DFT results

HSE predicts that HfSnO4 in Cmmm has a theoretical minimum direct energy gap of 4.12 eV.

r²SCAN predicts that a (101)-oriented ZnRhP surface in Pnma, no. 62 has a vacuum work function of 4.18 eV.

the study of a defect (r²SCAN, against HSE06's band edges) gives H_i in ordered CuIn0.5Al0.5Se2 in I-4, no. 82 a defect formation energy E_f (EF at midgap, most favorable chemical potentials) of 1.73 eV.

r²SCAN gives a (11-3)-oriented Ga3Y15TeS11 surface in P1, no. 1 a r2SCAN E_ads(NH3, molecular) of -1.04 eV.

r²SCAN+rVV10 predicts that a (101)-oriented PtLa2Sb2 surface in I-42d, no. 122 has a surface energy of 1.00 J m⁻².

r²SCAN gives AlZn2Ag3 in P2_1/m, no. 11 a magnetic moment per atom of 0.00 μB/atom.

r²SCAN gives PtIr2Co3 in P3m1, no. 156 a compression modulus of 266 GPa.

r²SCAN predicts that In4Au11AgPd20Ti4 in P2, no. 3 has a cell volume per atom of 16.0 Å^3/atom.

r²SCAN predicts that the (01-13) surface of RbCu3Te2 in P-3m1 has a surface energy of 0.24 J m⁻².

r²SCAN gives Ta4CN3 in P-6m2, no. 187 a compression modulus of 343 GPa.

r²SCAN gives Nb3As2S2 in P6_3/mmc, no. 194 a formation enthalpy of -0.96 eV per atom.

r²SCAN+rVV10 predicts that Sn8Ru16Ta6Ti2Sr4K in I4mm, no. 107 (remark: the magnetic order is undecided) has a maximum on-site magnetic moment of 0.07 μB, a μ_0M_s of 0.00 T, an absolute spin polarisation at the Fermi level of 9 % and a lowest energy among non-FM spin configurations, referenced to FM of 0.0 meV per magnetic atom.